* He2MnMoF6 (space group No. 225): r²SCAN net moment 0.3 μB per atom
* SrPdIn2 (space group Cmcm): GGA-PBE net moment 0.0 μB per atom
* SnTcO4 (space group No. 109): r²SCAN net moment 0.0 μB per atom
* BeHBr (space group No. 14): r²SCAN+rVV10 net moment 0.0 μB per atom
* EuRe4Si2 (space group No. 65): GGA-PBE net moment 0.0 μB per atom
* Rb4AuF5 (space group R-3m): r²SCAN net moment 0.0 μB per atom
* chromium sesquisulfide (space group No. 62): r²SCAN net moment 0.0 μB per atom
* BaHgOTe (space group No. 186): HSEsol net moment 0.0 μB per atom
* potassium nickel trichloride (space group No. 62): r²SCAN+U net moment 0.0 μB per atom
* Li2ThF6 (space group No. 150): r²SCAN+rVV10 net moment 0.0 μB per atom
* Ba2FeZrO6 (space group R-3m): r²SCAN+U net moment 0.4 μB per atom
* K2PdICl4 (space group No. 14): r²SCAN net moment 0.0 μB per atom
* CuNi4O5 (space group No. 63): r²SCAN+rVV10 net moment 0.0 μB per atom
* LiCrVTe3 (space group No. 148): r²SCAN+rVV10 net moment 1.0 μB per atom
* MoNiAs (space group P-62m): GGA-PBE net moment 0.0 μB per atom
* Na2CrAs2 (space group No. 122): r²SCAN net moment 0.4 μB per atom